We ran r2SCAN on BaNbP2O8 (P-3m1, no. 164) (+3.38% shear, axes [0001] and [1-100]) (remark: doubtful: a missing or small moment may come from starting with too little spin, or none) and found that its electronic DOS in a window of about ±0.4 eV centered on the Fermi energy is 0.385 states/eV per atom.
When LaIrSi (P2_13, no. 198) is calculated with PBEsol, the electronic DOS in a window of about ±0.4 eV centered on the Fermi energy is 0.404 states/eV per atom.
We ran PBEsol on Ca5Ir3S12 (P-62m, no. 189) ([1-100] axis strained uniaxially by -0.8%) and found that its electronic DOS in a window of about ±0.4 eV centered on the Fermi energy is 0.596 states/eV per atom, its energy relative to the unstrained structure is 0.105 meV/atom and its tension-positive uniaxial stress is -0.269 GPa.
When MnGa2PO8 (Cmmm, no. 65) is calculated with PBEsol+SOC, the electronic DOS in a window of about ±0.4 eV centered on the Fermi energy is 0.331 states/eV per atom, the highest spin magnetic moment among all atomic sites is 2.366 μ_B and the largest orbital moment magnitude on any atom is 0.017 μ_B.
When vanadium(III) bromide (C2/m, no. 12) (spins antiparallel between neighbouring (100) planes) is calculated with r2SCAN+D3(BJ) (remark: doubtful: the cell isn't fully relaxed), the electronic DOS in a window of about ±0.4 eV centered on the Fermi energy is 0.935 states/eV per atom.
When MoAu4 (C2/m) (-1% biaxial strain in the (010) plane) is calculated with r2SCAN, the electronic DOS in a window of about ±0.4 eV centered on the Fermi energy is 0.535 states/eV per atom and the highest spin magnetic moment among all atomic sites is 2.119 μ_B.
We ran WC on Y3As2Bi (P-3m1, no. 164) (33% unlike-species pairs, P3m1 ordering) (remark: doubtful: a label or description may not fit the structure that was computed) and found that its electronic DOS in a window of about ±0.4 eV centered on the Fermi energy is 0.200 states/eV per atom.
We ran PBEsol+SOC on La5Zn3 (P6_3/mcm, no. 193) and found that its electronic DOS in a window of about ±0.4 eV centered on the Fermi energy is 1.374 states/eV per atom.
We ran PBEsol on Y2FeC (Immm, no. 71) (non-spin-polarized) and found that its electronic DOS in a window of about ±0.4 eV centered on the Fermi energy is 0.924 states/eV per atom and its energy relative to the ferromagnetically initialized state is 33.55 meV per Fe atom.
We ran PBEsol on W2CoIr (Pmma) (-1.5% biaxial strain in the (010) plane) and found that its electronic DOS in a window of about ±0.4 eV centered on the Fermi energy is 0.759 states/eV per atom, its energy relative to the unstrained structure is 13.31 meV/atom and its direction-averaged in-plane stress σip (positive for tension) is -10.17 GPa.
We ran LDA on Sr8AgN4 (R-3m) and found that its electronic DOS in a window of about ±0.4 eV centered on the Fermi energy is 0.271 states/eV per atom.
When Ru4Rh2NiAl7 (C2/m, no. 12) (pressurized to 12 GPa) is calculated with SOGGA, the electronic DOS in a window of about ±0.4 eV centered on the Fermi energy is 0.316 states/eV per atom.